Computed values

With rev-vdW-DF2, we obtain for monoclinic PbGeO2 (Cm, no. 8) an electron effective mass m* of 0.48 m_e.
Calculations on orthorhombic BaAl2HfO6 (Imm2, no. 44) with revPBE yield an electron effective mass m* of 1.66 m_e.
Calculations on bridgmanite (magnesium metasilicate) (uniaxial ε_[100] = +1.5%, ε_⊥ = 0) with GGA-PBEsol yield an electron effective mass m* of 0.43 m_e.
With LDA, we obtain for hexagonal AlB3N4 (P-6m2, no. 187) an electron effective mass m* of 0.79 m_e.
Calculations on orthorhombic InAlPAs (Pmm2, no. 25) (ε_[100] = +1%, uniaxial) with MS2 yield an electron effective mass m* of 0.30 m_e.
With GGA-PBE, we obtain for NaMn2InSe4 (I-42m) an electron effective mass m* of 0.40 m_e.
Calculations on Sr2Ca2Bi2O (Imm2) with GGA-PBE (remark: doubtful) yield an electron effective mass m* of 0.10 m_e.
Calculations on monoclinic W4SSe7 (Pm, no. 6) (under biaxial strain of -1% in the (001) plane) with PBE+D3(BJ) (remark: doubtful) yield an electron effective mass m* of 0.42 m_e.
Calculations on low quartz (silica) with GGA-PBE yield an electron effective mass m* of 0.50 m_e. Measurements on SiO2 (amorphous) find an electron mass of 0.5 m_e (film, tunnelling effective mass, thermally grown thin oxide, Fowler-Nordheim tunnelling).
Calculations on hexagonal boron nitride (ε_[1-100] = -1.5%, uniaxial) with GFN1-xTB (tight binding) yield an electron effective mass m* of 0.71 m_e.
With r²SCAN, we obtain for MgZnF4 (Cmmm) an electron effective mass m* of 0.51 m_e.
With vdW-DF2, we obtain for rhombohedral NaAgNb2O6 (R3, no. 146) (remark: doubtful: the result may have an error that comes from the set-up or the analysis) an electron effective mass m* of 1.05 m_e.
Calculations on monoclinic Pb6SeTe5 (C2/m, no. 12) (under biaxial strain of -1.2% in the (100) plane) with GGA-PBEsol yield an electron effective mass m* of 0.13 m_e.
With GGA-PBEsol, we obtain for orthorhombic TiSi3O8 (Cmmm, no. 65) (under biaxial strain of -2.4% in the (100) plane) an electron effective mass m* of 1.64 m_e.
Calculations on monoclinic Ce3HfO8 (C2/m, no. 12) with LDA (remark: doubtful) yield an electron effective mass m* of 6.33 m_e.
Calculations on rhombohedral ScGaN2 (R-3m, no. 166) (ε_[11-20] = -3%, uniaxial) with LDA yield an electron effective mass m* of 0.48 m_e.
Calculations on monoclinic Cd2InAl3O8 (Cm, no. 8) ((001) in-plane biaxial strain of +4.5%, no out-of-plane cell relaxation) with GGA-PBEsol yield an electron effective mass m* of 0.21 m_e.
Calculations on In4GaBN6 (Cm) with GGA-PBEsol yield an electron effective mass m* of 0.09 m_e.
Calculations on tetragonal Sr2HfZrO6 (P4/m, no. 83) with GGA-PBEsol yield an electron effective mass m* of 0.50 m_e.
With rVV10, we obtain for trigonal ScGe2SbSe5 (P3m1, no. 156) (remark: doubtful) an electron effective mass m* of 0.54 m_e.
With GGA-PBEsol, we obtain for tetragonal Na2Ba2H3F3 (P-4m2, no. 115) (at 6 GPa) an electron effective mass m* of 0.95 m_e.
Calculations on trigonal PbZnS2 (P3m1, no. 156) with GLLB-SC (remark: doubtful) yield an electron effective mass m* of 0.46 m_e.
With PBE+U, we obtain for tetragonal Sr2TiSnO6 (P4/mmm, no. 123) (at 4 GPa) (remark: doubtful) an electron effective mass m* of 0.84 m_e.
With GGA-PBE, we obtain for monoclinic CsH2SbO4 (P2_1, no. 4) (under biaxial strain of -0.75% in the (001) plane) an electron effective mass m* of 0.63 m_e.
With rev-vdW-DF2, we obtain for monoclinic AlB3N2P2 (Cm, no. 8) an electron effective mass m* of 0.46 m_e.
With GLLB-SC, we obtain for MgSiAs2 (Pna21) an electron effective mass m* of 0.41 m_e.
Calculations on monoclinic Sc2GaBiO6 (Cm, no. 8) with r²SCAN yield an electron effective mass m* of 1.11 m_e.
With PBE+D3(BJ), we obtain for monoclinic Zn6S2Se3Te (Cm, no. 8) (uniaxial ε_[010] = -3.6%, ε_⊥ = 0) an electron effective mass m* of 0.12 m_e.
With GGA-PBE, we obtain for monoclinic Pb4Zn2SeTe5 (Pm, no. 6) (ε_[100] = -0.5%, uniaxial) (remark: doubtful) an electron effective mass m* of 0.39 m_e.
With GGA-PBEsol, we obtain for tetragonal Pb2SnTiO6 (P4mm, no. 99) an electron effective mass m* of 0.48 m_e.
With GGA-PBEsol, we obtain for Pb2Hg2S3Se (P3m1) (at 3 GPa) (remark: doubtful: the gap is so narrow that the bands may be inverted) an electron effective mass m* of 0.13 m_e.
Calculations on trigonal PbZnSSe (P3m1, no. 156) with PBE+D3(BJ) (remark: doubtful: the gap is so narrow that the bands may be inverted) yield an electron effective mass m* of 0.11 m_e.